Relaxed structures from a DFT study of Re on Rh's site at the 1/2⟨110⟩ edge dislocation in Rh (Fm-3m)

They can include metastable forms and reference structures, such as a clean host or a free molecule. Learned potentials proposed many of the starting structures, and made any amorphous part.

The defect in the dipole's cell (ReRh743), relaxed in PBEsol with the first 500 atoms held:
744
Lattice="41.6992 0 0 0.0692 26.1953 2.3156 0 0 9.2623" pbc="T T T"
Rh 16.78 1.034 0.742
Rh 36.153 1.019 0.745
Rh 14 1.176 0.719
Rh 38.925 1.153 0.724
Rh 0.006 1.285 0.7
Rh 11.214 1.309 0.691
Rh 2.791 1.379 0.671
Rh 5.601 1.407 0.656
Rh 8.422 1.389 0.664
Rh 30.493 7.317 0.715
Rh 33.156 7.396 0.716
Rh 35.806 7.503 0.72
Rh 38.43 7.634 0.739
Rh 25.084 0.738 0.801
Rh 27.861 0.737 0.801
Rh 22.314 0.795 0.788
Rh 30.628 0.792 0.788
Rh 19.55 0.901 0.766
Rh 33.389 0.894 0.767
Rh 14.578 7.658 0.751
Rh 12.017 7.824 0.811
Rh 41.007 7.792 0.788
Rh 1.848 7.905 0.868
Rh 4.384 7.889 0.949
Rh 9.481 7.899 0.9
Rh 6.939 7.875 0.963
Rh 7.033 3.547 1.344
Rh 12.718 3.399 1.441
Rh 1.308 3.503 1.411
Rh 9.903 3.521 1.391
Rh 4.162 3.551 1.354
Rh 23.738 2.932 1.529
Rh 26.478 2.904 1.532
Rh 29.216 2.93 1.529
Rh 20.998 3.008 1.517
Rh 31.953 3.004 1.519
Rh 18.252 3.119 1.499
Rh 34.696 3.109 1.502
Rh 37.447 3.234 1.481
Rh 15.493 3.253 1.474
Rh 40.213 3.371 1.452
Rh 31.776 9.541 1.483
Rh 34.407 9.638 1.492
Rh 37.022 9.764 1.509
Rh 13.395 9.936 1.548
Rh 39.62 9.91 1.537
Rh 34.248 16.243 1.51
Rh 36.844 16.389 1.54
Rh 0.509 10.043 1.577
Rh 3.093 10.103 1.615
Rh 5.663 10.103 1.632
Rh 8.229 10.099 1.623
Rh 10.809 10.058 1.59
Rh 39.457 16.518 1.558
Rh 0.388 16.619 1.567
Rh 10.941 16.633 1.568
Rh 3.026 16.684 1.574
Rh 5.665 16.708 1.577
Rh 8.304 16.691 1.575
Rh 5.607 5.671 1.94
Rh 2.731 5.662 2.002
Rh 8.459 5.662 1.965
Rh 11.401 5.601 2.108
Rh 16.992 5.339 2.244
Rh 35.967 5.327 2.25
Rh 14.24 5.472 2.208
Rh 38.702 5.452 2.223
Rh 41.498 5.583 2.156
Rh 7.062 25.436 2.25
Rh 22.426 5.138 2.272
Rh 25.132 5.09 2.277
Rh 27.836 5.09 2.277
Rh 30.541 5.136 2.273
Rh 19.714 5.225 2.262
Rh 33.25 5.219 2.264
Rh 33.052 11.78 2.257
Rh 35.662 11.901 2.276
Rh 38.263 12.043 2.299
Rh 12.157 12.201 2.336
Rh 40.862 12.181 2.328
Rh 35.438 18.519 2.309
Rh 38.056 18.652 2.33
Rh 1.667 18.846 2.336
Rh 40.704 18.763 2.335
Rh 4.334 18.893 2.336
Rh 7.002 18.897 2.336
Rh 9.669 18.858 2.336
Rh 34.92 25 2.33
Rh 37.693 25.135 2.309
Rh 15.367 25.154 2.306
Rh 12.598 25.284 2.283
Rh 40.458 25.262 2.287
Rh 1.52 25.368 2.266
Rh 4.286 25.429 2.251
Rh 9.834 25.385 2.261
Rh 1.765 12.274 2.36
Rh 4.365 12.309 2.383
Rh 6.959 12.308 2.386
Rh 9.555 12.281 2.368
Rh 29.353 24.784 2.384
Rh 32.139 24.871 2.355
Rh 15.391 1.105 3.046
Rh 37.538 1.086 3.05
Rh 12.607 1.247 3.021
Rh 40.314 1.221 3.028
Rh 1.398 1.339 3
Rh 4.191 1.401 2.976
Rh 7.014 1.404 2.972
Rh 9.82 1.358 2.991
Rh 29.16 7.291 3.031
Rh 31.826 7.352 3.031
Rh 34.484 7.447 3.033
Rh 15.878 7.583 3.05
Rh 37.122 7.566 3.042
Rh 34.305 14.039 3.05
Rh 26.473 0.73 3.118
Rh 20.932 0.843 3.093
Rh 23.698 0.76 3.112
Rh 29.246 0.758 3.112
Rh 32.009 0.839 3.093
Rh 18.166 0.966 3.069
Rh 34.77 0.955 3.071
Rh 13.291 7.742 3.093
Rh 39.725 7.71 3.074
Rh 0.58 7.864 3.14
Rh 36.904 14.182 3.078
Rh 39.507 14.319 3.099
Rh 0.423 14.427 3.116
Rh 10.9 14.44 3.12
Rh 3.044 14.491 3.131
Rh 5.663 14.512 3.139
Rh 8.281 14.496 3.134
Rh 36.52 20.767 3.131
Rh 39.245 20.887 3.111
Rh 0.26 20.987 3.099
Rh 11.084 21.003 3.098
Rh 2.967 21.057 3.092
Rh 5.671 21.086 3.089
Rh 8.376 21.067 3.091
Rh 3.115 7.908 3.229
Rh 10.748 7.88 3.169
Rh 33.753 20.635 3.176
Rh 5.66 7.875 3.282
Rh 8.213 7.888 3.255
Rh 2.727 3.541 3.696
Rh 5.598 3.55 3.658
Rh 8.47 3.543 3.677
Rh 11.318 3.47 3.736
Rh 25.108 2.911 3.847
Rh 27.847 2.91 3.847
Rh 22.369 2.965 3.84
Rh 30.584 2.962 3.841
Rh 19.627 3.06 3.824
Rh 33.324 3.054 3.827
Rh 16.875 3.184 3.803
Rh 36.07 3.17 3.808
Rh 14.108 3.325 3.774
Rh 38.828 3.302 3.783
Rh 41.604 3.441 3.75
Rh 33.093 9.586 3.803
Rh 35.717 9.698 3.815
Rh 38.323 9.835 3.837
Rh 35.545 16.317 3.842
Rh 1.567 23.199 3.843
Rh 9.782 23.215 3.841
Rh 4.304 23.256 3.836
Rh 7.043 23.263 3.835
Rh 12.102 10.006 3.884
Rh 40.914 9.983 3.872
Rh 1.802 10.084 3.913
Rh 4.38 10.106 3.942
Rh 6.945 10.101 3.946
Rh 9.517 10.087 3.924
Rh 38.149 16.457 3.866
Rh 40.77 16.573 3.879
Rh 1.706 16.656 3.886
Rh 4.346 16.701 3.892
Rh 6.985 16.704 3.892
Rh 9.623 16.667 3.887
Rh 32.239 22.713 3.938
Rh 35.018 22.852 3.903
Rh 37.778 22.985 3.877
Rh 12.524 23.124 3.856
Rh 40.526 23.104 3.858
Rh 9.921 5.642 4.338
Rh 4.181 5.672 4.271
Rh 7.027 5.668 4.258
Rh 1.252 5.631 4.398
Rh 15.623 5.404 4.545
Rh 12.839 5.542 4.488
Rh 40.089 5.519 4.515
Rh 23.779 5.109 4.591
Rh 26.484 5.084 4.593
Rh 29.188 5.107 4.591
Rh 21.071 5.178 4.583
Rh 31.895 5.173 4.585
Rh 18.355 5.279 4.57
Rh 34.607 5.27 4.573
Rh 37.33 5.388 4.554
Rh 34.359 11.836 4.581
Rh 36.964 11.971 4.602
Rh 39.562 12.115 4.629
Rh 34.145 18.441 4.602
Rh 36.742 18.589 4.638
Rh 39.378 18.711 4.65
Rh 16.755 25.083 4.633
Rh 36.308 25.068 4.635
Rh 13.981 25.221 4.61
Rh 39.076 25.2 4.614
Rh 0.14 25.319 4.592
Rh 11.216 25.34 4.587
Rh 2.901 25.405 4.573
Rh 5.673 25.44 4.565
Rh 8.449 25.417 4.569
Rh 0.464 12.235 4.659
Rh 10.856 12.248 4.668
Rh 3.066 12.298 4.689
Rh 5.662 12.311 4.703
Rh 8.256 12.3 4.695
Rh 0.334 18.808 4.651
Rh 11.001 18.823 4.651
Rh 3 18.874 4.652
Rh 5.669 18.9 4.652
Rh 8.336 18.883 4.652
Rh 30.748 24.82 4.686
Rh 33.53 24.933 4.658
Rh 0.006 1.285 5.331
Rh 11.214 1.309 5.322
Rh 2.791 1.379 5.302
Rh 5.601 1.407 5.287
Rh 8.422 1.389 5.295
Rh 30.493 7.317 5.347
Rh 33.156 7.396 5.347
Rh 25.084 0.738 5.432
Rh 27.861 0.737 5.432
Rh 22.314 0.795 5.419
Rh 30.628 0.792 5.419
Rh 19.55 0.901 5.397
Rh 33.389 0.894 5.398
Rh 16.78 1.034 5.373
Rh 36.153 1.019 5.376
Rh 14 1.176 5.35
Rh 38.925 1.153 5.355
Rh 35.806 7.503 5.351
Rh 38.43 7.634 5.37
Rh 14.578 7.658 5.382
Rh 12.017 7.824 5.443
Rh 41.007 7.792 5.419
Rh 35.604 14.11 5.38
Rh 38.204 14.253 5.405
Rh 40.813 14.378 5.423
Rh 1.733 14.465 5.44
Rh 9.59 14.474 5.443
Rh 37.885 20.829 5.435
Rh 40.603 20.94 5.42
Rh 1.614 21.026 5.41
Rh 9.729 21.04 5.409
Rh 12.44 20.958 5.419
Rh 4.32 21.077 5.406
Rh 7.023 21.083 5.405
Rh 1.848 7.905 5.5
Rh 9.481 7.899 5.531
Rh 4.354 14.506 5.452
Rh 6.972 14.509 5.454
Rh 35.145 20.702 5.464
Rh 4.384 7.889 5.58
Rh 6.939 7.875 5.594
Rh 1.308 3.503 6.042
Rh 7.033 3.547 5.975
Rh 9.903 3.521 6.022
Rh 4.162 3.551 5.985
Rh 20.998 3.008 6.148
Rh 18.252 3.119 6.13
Rh 34.696 3.109 6.133
Rh 37.447 3.234 6.112
Rh 15.493 3.252 6.105
Rh 12.718 3.399 6.072
Rh 40.213 3.371 6.083
Rh 31.776 9.541 6.114
Rh 34.407 9.638 6.123
Rh 37.022 9.764 6.14
Rh 34.248 16.243 6.141
Rh 5.673 23.266 6.15
Rh 23.738 2.932 6.16
Rh 26.478 2.904 6.163
Rh 29.216 2.93 6.161
Rh 31.953 3.004 6.15
Rh 13.395 9.936 6.179
Rh 39.62 9.91 6.169
Rh 0.509 10.043 6.208
Rh 3.093 10.103 6.246
Rh 10.809 10.058 6.221
Rh 36.844 16.389 6.171
Rh 39.457 16.518 6.189
Rh 0.388 16.619 6.198
Rh 10.941 16.633 6.199
Rh 3.026 16.684 6.205
Rh 5.665 16.708 6.208
Rh 8.304 16.691 6.206
Rh 33.633 22.782 6.235
Rh 36.4 22.92 6.205
Rh 39.153 23.047 6.183
Rh 13.897 23.066 6.181
Rh 0.198 23.155 6.166
Rh 2.935 23.233 6.154
Rh 8.413 23.245 6.153
Rh 11.152 23.174 6.163
Rh 5.663 10.103 6.263
Rh 8.229 10.099 6.254
Rh 2.731 5.662 6.633
Rh 5.607 5.671 6.571
Rh 8.459 5.662 6.597
Rh 11.401 5.601 6.739
Rh 14.24 5.472 6.839
Rh 41.498 5.583 6.787
Rh 22.426 5.138 6.903
Rh 25.132 5.09 6.908
Rh 27.836 5.09 6.908
Rh 30.541 5.136 6.904
Rh 19.714 5.225 6.893
Rh 33.25 5.219 6.895
Rh 16.992 5.339 6.875
Rh 35.967 5.327 6.881
Rh 38.702 5.452 6.854
Rh 33.052 11.78 6.888
Rh 35.662 11.901 6.907
Rh 38.263 12.043 6.93
Rh 35.438 18.519 6.94
Rh 37.693 25.135 6.94
Rh 15.367 25.154 6.937
Rh 12.598 25.284 6.914
Rh 40.458 25.262 6.919
Rh 1.52 25.368 6.897
Rh 4.286 25.429 6.883
Rh 7.062 25.436 6.881
Rh 9.834 25.385 6.892
Rh 12.157 12.201 6.967
Rh 40.862 12.181 6.959
Rh 1.765 12.274 6.991
Rh 4.365 12.309 7.014
Rh 6.959 12.308 7.017
Rh 9.555 12.281 6.999
Rh 38.056 18.652 6.961
Rh 1.667 18.846 6.967
Rh 40.704 18.763 6.967
Rh 4.334 18.893 6.967
Rh 7.002 18.897 6.967
Rh 9.669 18.858 6.967
Rh 29.353 24.784 7.015
Rh 32.139 24.871 6.986
Rh 34.92 25 6.961
Rh 1.398 1.339 7.631
Rh 4.191 1.401 7.607
Rh 7.014 1.404 7.603
Rh 9.82 1.358 7.622
Rh 26.473 0.73 7.749
Rh 20.932 0.843 7.724
Rh 23.698 0.76 7.743
Rh 29.246 0.758 7.742
Rh 32.009 0.839 7.724
Rh 18.166 0.966 7.7
Rh 34.77 0.955 7.702
Rh 15.391 1.105 7.677
Rh 37.538 1.086 7.681
Rh 12.607 1.247 7.652
Rh 40.314 1.221 7.659
Rh 29.16 7.291 7.662
Rh 31.826 7.352 7.662
Rh 34.484 7.447 7.663
Rh 15.878 7.583 7.681
Rh 37.122 7.566 7.673
Rh 13.291 7.742 7.723
Rh 39.725 7.71 7.705
Rh 34.305 14.039 7.682
Rh 36.904 14.182 7.709
Rh 39.507 14.319 7.73
Rh 0.423 14.427 7.747
Rh 39.245 20.887 7.742
Rh 0.26 20.987 7.73
Rh 11.084 21.003 7.729
Rh 2.967 21.057 7.723
Rh 5.671 21.086 7.721
Rh 8.376 21.067 7.722
Rh 0.58 7.864 7.771
Rh 10.748 7.88 7.8
Rh 10.9 14.44 7.751
Rh 3.044 14.491 7.762
Rh 5.663 14.512 7.77
Rh 8.281 14.496 7.765
Rh 33.753 20.635 7.808
Rh 36.52 20.767 7.763
Rh 3.115 7.909 7.86
Rh 5.66 7.875 7.913
Rh 8.213 7.888 7.885
Rh 2.727 3.541 8.327
Rh 5.598 3.55 8.288
Rh 8.47 3.543 8.308
Rh 16.874 3.183 8.434
Rh 36.07 3.17 8.439
Rh 14.108 3.325 8.405
Rh 38.828 3.302 8.414
Rh 41.604 3.441 8.381
Rh 11.318 3.469 8.366
Rh 33.093 9.586 8.434
Rh 35.717 9.698 8.446
Rh 25.108 2.911 8.478
Rh 27.847 2.91 8.478
Rh 22.369 2.965 8.471
Rh 30.584 2.962 8.472
Rh 19.627 3.06 8.455
Rh 33.324 3.054 8.457
Rh 38.323 9.835 8.468
Rh 12.102 10.006 8.515
Rh 40.914 9.983 8.503
Rh 1.802 10.084 8.544
Rh 35.545 16.317 8.473
Rh 38.149 16.457 8.497
Rh 40.77 16.573 8.51
Rh 1.706 16.656 8.517
Rh 4.346 16.701 8.523
Rh 6.985 16.704 8.523
Rh 9.623 16.667 8.518
Rh 35.018 22.852 8.534
Rh 37.778 22.985 8.508
Rh 12.524 23.124 8.487
Rh 40.526 23.104 8.489
Rh 1.567 23.199 8.474
Rh 9.782 23.215 8.472
Rh 4.304 23.256 8.467
Rh 7.043 23.263 8.466
Rh 4.38 10.106 8.573
Rh 6.945 10.101 8.577
Rh 9.517 10.087 8.555
Rh 32.239 22.713 8.569
Rh 4.181 5.672 8.902
Rh 7.027 5.668 8.889
Rh 1.251 5.631 9.029
Rh 9.921 5.642 8.969
Rh 12.839 5.542 9.119
Rh 40.089 5.519 9.145
Rh 23.779 5.109 9.221
Rh 26.484 5.084 9.224
Rh 29.188 5.107 9.222
Rh 21.071 5.178 9.214
Rh 31.895 5.173 9.216
Rh 18.355 5.279 9.201
Rh 34.607 5.27 9.204
Rh 15.623 5.404 9.176
Rh 37.33 5.388 9.185
Rh 34.359 11.836 9.212
Rh 36.964 11.971 9.233
Rh 34.145 18.441 9.233
Rh 13.981 25.221 9.241
Rh 39.076 25.2 9.245
Rh 0.14 25.319 9.223
Rh 11.216 25.34 9.218
Rh 2.901 25.405 9.204
Rh 5.673 25.44 9.196
Rh 8.449 25.417 9.2
Rh 39.562 12.115 9.259
Rh 0.464 12.235 9.29
Rh 10.856 12.248 9.299
Rh 3.066 12.298 9.32
Rh 5.662 12.311 9.334
Rh 8.256 12.3 9.326
Rh 36.742 18.589 9.269
Rh 39.378 18.711 9.28
Rh 0.334 18.808 9.282
Rh 11.001 18.823 9.282
Rh 3 18.874 9.282
Rh 5.669 18.9 9.283
Rh 8.336 18.883 9.282
Rh 30.748 24.82 9.317
Rh 33.53 24.933 9.288
Rh 16.755 25.083 9.264
Rh 36.308 25.068 9.266
Rh 35.604 14.11 10.011
Rh 38.204 14.253 10.035
Rh 1.614 21.026 10.041
Rh 9.729 21.04 10.04
Rh 12.44 20.958 10.05
Rh 4.32 21.078 10.036
Rh 7.023 21.083 10.036
Rh 40.813 14.378 10.054
Rh 1.733 14.465 10.071
Rh 4.354 14.506 10.083
Rh 6.972 14.509 10.085
Rh 9.59 14.474 10.074
Rh 35.145 20.702 10.095
Rh 37.885 20.829 10.066
Rh 40.603 20.94 10.051
Rh 36.4 22.92 10.836
Rh 39.153 23.047 10.813
Rh 13.897 23.066 10.812
Rh 0.198 23.155 10.796
Rh 2.935 23.233 10.785
Rh 8.413 23.245 10.784
Rh 11.152 23.174 10.794
Rh 5.673 23.266 10.781
Rh 33.633 22.782 10.866
Rh 22.492 7.321 0.715
Rh 25.158 7.275 0.715
Rh 27.826 7.275 0.715
Rh 19.832 7.402 0.717
Rh 17.189 7.516 0.725
Rh 21.366 16.126 1.447
Rh 29.082 16.066 1.432
Rh 21.224 9.547 1.484
Rh 23.86 9.484 1.476
Rh 26.498 9.462 1.474
Rh 29.138 9.481 1.476
Rh 18.597 9.649 1.495
Rh 15.987 9.782 1.515
Rh 31.663 16.115 1.47
Rh 18.774 16.252 1.503
Rh 16.177 16.404 1.538
Rh 13.567 16.535 1.557
Rh 25.238 18.294 2.097
Rh 27.792 18.284 2.097
Rh 22.576 11.693 2.248
Rh 25.193 11.666 2.228
Rh 27.812 11.662 2.228
Rh 30.433 11.698 2.24
Rh 22.689 18.28 2.167
Rh 30.33 18.262 2.172
Rh 20.152 18.364 2.246
Rh 19.96 11.789 2.256
Rh 17.351 11.915 2.276
Rh 14.754 12.064 2.303
Rh 32.868 18.36 2.255
Rh 17.589 18.529 2.302
Rh 14.974 18.669 2.327
Rh 12.329 18.78 2.334
Rh 18.148 25.01 2.329
Rh 23.724 24.788 2.387
Rh 26.54 24.764 2.396
Rh 20.931 24.877 2.357
Rh 23.825 7.292 3.03
Rh 26.492 7.269 3.03
Rh 21.16 7.356 3.031
Rh 18.507 7.455 3.034
Rh 21.312 13.936 3.014
Rh 23.911 13.877 2.986
Rh 26.506 13.862 2.977
Rh 29.103 13.869 2.989
Rh 31.705 13.924 3.018
Rh 18.712 14.049 3.047
Rh 16.115 14.199 3.077
Rh 13.513 14.337 3.1
Rh 16.528 20.783 3.135
Rh 13.799 20.906 3.111
Rh 19.302 20.644 3.188
Rh 22.21 20.541 3.331
Rh 30.872 20.531 3.307
Rh 25.111 20.504 3.42
Rh 27.956 20.498 3.418
Rh 25.238 16.072 3.735
Rh 27.796 16.066 3.737
Rh 22.541 9.508 3.797
Rh 25.179 9.469 3.79
Rh 27.819 9.467 3.789
Rh 30.458 9.506 3.795
Rh 19.909 9.594 3.804
Rh 17.289 9.712 3.818
Rh 14.689 9.858 3.845
Rh 22.653 16.089 3.759
Rh 30.371 16.08 3.764
Rh 20.056 16.181 3.801
Rh 32.956 16.172 3.805
Rh 17.475 16.33 3.839
Rh 14.874 16.474 3.864
Rh 12.255 16.589 3.878
Rh 20.825 22.717 3.945
Rh 18.038 22.863 3.907
Rh 15.275 23.003 3.877
Rh 23.669 22.632 4.004
Rh 26.539 22.622 4.025
Rh 29.409 22.625 3.994
Rh 23.96 18.272 4.435
Rh 26.513 18.297 4.402
Rh 29.063 18.266 4.444
Rh 26.503 11.659 4.542
Rh 29.122 11.675 4.549
Rh 21.425 18.299 4.52
Rh 31.597 18.294 4.532
Rh 21.265 11.742 4.566
Rh 23.886 11.679 4.552
Rh 31.743 11.733 4.564
Rh 18.652 11.847 4.58
Rh 16.051 11.988 4.604
Rh 13.455 12.137 4.635
Rh 18.878 18.445 4.595
Rh 16.286 18.603 4.634
Rh 13.654 18.728 4.647
Rh 22.325 24.823 4.688
Rh 25.128 24.771 4.71
Rh 27.951 24.767 4.708
Rh 19.539 24.94 4.659
Rh 22.492 7.322 5.345
Rh 25.158 7.274 5.346
Rh 27.825 7.277 5.346
Rh 19.832 7.402 5.348
Rh 22.612 13.895 5.307
Rh 25.21 13.864 5.296
Rh 27.802 13.862 5.297
Rh 30.403 13.889 5.318
Rh 20.01 13.982 5.347
Rh 33.006 13.975 5.35
Rh 17.19 7.518 5.356
Rh 17.414 14.123 5.379
Rh 14.816 14.271 5.405
Rh 12.207 14.394 5.426
Rh 15.161 20.847 5.436
Rh 32.338 20.574 5.541
Rh 17.907 20.714 5.472
Rh 20.734 20.581 5.56
Rh 23.69 20.515 5.706
Rh 26.532 20.503 5.744
Rh 29.397 20.504 5.697
Rh 21.224 9.547 6.116
Rh 23.86 9.484 6.109
Rh 26.5 9.46 6.104
Rh 29.139 9.481 6.107
Rh 18.596 9.647 6.125
Rh 15.986 9.782 6.146
Rh 21.364 16.119 6.113
Rh 23.936 16.071 6.076
Rh 26.51 16.069 6.051
Rh 29.081 16.065 6.062
Rh 31.663 16.115 6.099
Rh 18.772 16.25 6.137
Rh 16.177 16.404 6.167
Rh 13.567 16.535 6.187
Rh 19.429 22.789 6.239
Rh 16.655 22.935 6.206
Rh 25.109 22.632 6.336
Rh 27.973 22.62 6.333
Rh 22.239 22.657 6.287
Rh 30.833 22.655 6.278
Rh 25.233 18.306 6.718
Rh 27.791 18.282 6.73
Rh 22.681 18.255 6.808
Rh 30.33 18.262 6.802
Rh 22.576 11.71 6.873
Rh 25.2 11.652 6.857
Rh 27.813 11.661 6.859
Rh 30.433 11.697 6.871
Rh 19.953 11.775 6.884
Rh 17.349 11.914 6.907
Rh 14.753 12.063 6.934
Rh 20.149 18.371 6.874
Rh 32.867 18.36 6.886
Rh 17.587 18.527 6.936
Rh 14.973 18.67 6.959
Rh 12.329 18.78 6.965
Rh 23.722 24.788 7.017
Rh 26.541 24.765 7.029
Rh 20.932 24.876 6.989
Rh 18.146 25.011 6.961
Rh 21.315 13.947 7.649
Rh 23.905 13.897 7.624
Rh 26.506 13.857 7.607
Rh 29.103 13.867 7.62
Rh 31.705 13.923 7.649
Rh 23.824 7.294 7.661
Rh 26.492 7.269 7.662
Rh 21.161 7.358 7.662
Rh 18.508 7.455 7.667
Rh 18.711 14.046 7.677
Rh 16.115 14.197 7.708
Rh 13.513 14.337 7.731
Rh 13.799 20.906 7.742
Rh 19.31 20.644 7.823
Rh 16.529 20.783 7.766
Rh 30.872 20.53 7.937
Rh 22.206 20.535 7.956
Rh 27.955 20.498 8.048
Rh 25.109 20.501 8.057
Rh 22.541 9.516 8.427
Rh 25.179 9.468 8.422
Rh 27.818 9.467 8.421
Rh 30.458 9.506 8.426
Rh 19.909 9.593 8.436
Rh 17.29 9.712 8.45
Re 22.659 16.107 8.389
Rh 25.219 16.068 8.366
Rh 27.807 16.065 8.368
Rh 30.372 16.08 8.395
Rh 20.079 16.174 8.429
Rh 32.953 16.171 8.436
Rh 14.689 9.858 8.477
Rh 17.466 16.331 8.47
Rh 14.874 16.473 8.495
Rh 12.258 16.589 8.509
Rh 18.04 22.862 8.537
Rh 15.275 23.003 8.508
Rh 23.665 22.629 8.631
Rh 29.409 22.625 8.625
Rh 20.829 22.717 8.575
Rh 26.537 22.62 8.658
Rh 26.519 18.296 9.031
Rh 21.422 18.289 9.142
Rh 23.975 18.261 9.078
Rh 29.066 18.267 9.076
Rh 21.268 11.746 9.194
Rh 23.884 11.684 9.179
Rh 26.502 11.659 9.172
Rh 29.122 11.675 9.18
Rh 31.743 11.733 9.195
Rh 18.654 11.848 9.211
Rh 16.051 11.988 9.235
Rh 31.598 18.294 9.163
Rh 18.876 18.446 9.227
Rh 13.455 12.137 9.266
Rh 16.285 18.605 9.266
Rh 13.654 18.729 9.279
Rh 22.326 24.824 9.32
Rh 25.128 24.769 9.341
Rh 27.951 24.767 9.34
Rh 19.539 24.941 9.289
Rh 22.613 13.921 9.932
Rh 25.215 13.859 9.931
Rh 27.804 13.863 9.925
Rh 30.404 13.889 9.949
Rh 20.007 13.98 9.982
Rh 33.006 13.974 9.981
Rh 17.414 14.125 10.008
Rh 14.816 14.271 10.036
Rh 12.207 14.394 10.057
Rh 17.911 20.715 10.102
Rh 15.16 20.847 10.068
Rh 20.739 20.597 10.207
Rh 32.336 20.574 10.173
Rh 23.665 20.509 10.337
Rh 29.398 20.505 10.328
Rh 26.532 20.501 10.375
Rh 23.937 16.08 10.671
Rh 26.513 16.069 10.678
Rh 16.655 22.935 10.837
Rh 22.24 22.668 10.921
Rh 30.833 22.656 10.91
Rh 19.429 22.79 10.87
Rh 25.1 22.622 10.967
Rh 27.974 22.619 10.964
